{"compound": "W-Pt-Cu compound WPt2Cu", "space_group": "P4/mmm", "method": "SOGGA", "density of states within about 0.2 eV of the Fermi level [states/eV per atom]": 0.445, "mean Fermi velocity [10⁵ m/s]": 5.813}
{"compound": "Ni-Au-Zn compound Ni2AuZn", "system": "thin (100)-oriented layer, ≈8-Å-thick layer with the outermost Au substituted by Pt, indices in the ordered crystal's lattice basis", "method": "HSE12s", "remark": "doubtful: the cells may be in different spin or electronic states, so their differences needn't come from the stated change", "density of states within about 0.2 eV of the Fermi level [states/eV per atom]": 0.278}
{"compound": "MgSc2B6", "space_group": "P6/mmm", "system": "(10-10) surface, 14.0 Å film", "method": "WC", "density of states within about 0.2 eV of the Fermi level [states/eV per atom]": 0.240}
{"compound": "BaMg2AgSi (barium magnesium silver silicide)", "space_group": "I4mm", "method": "DFT (PBEsol)", "density of states within about 0.2 eV of the Fermi level [states/eV per atom]": 0.440, "shear modulus (Hill average) [GPa]": 26.99, "Young's modulus (Hill average) [GPa]": 68.25, "elastic constant C11 [GPa]": 89.56, "elastic constant C12 [GPa]": 19.98, "elastic constant C13 [GPa]": 35.78}